Computed values

Q: What does LDA give for the (100) surface of CaZrIr2Al (space group I-4m2) (8.4 Å film)?
A: The calculated band gap is 0.00 eV.

Q: What does r2SCAN+D3(BJ)-ATM give for the (001) facet of monoclinic vanadium aluminum germanide (V₈AlGe₂) (space group C2/m) (5.6 Å film)?
A: The calculated band gap is 0.00 eV.